Calculated properties

[LDA] Au8Zn2In in #12: density of states within about 0.4 eV of the Fermi energy = 0.279 states/eV per atom
[HSE06] BeCd6S7 in #146: CBM effective mass = 0.19 m0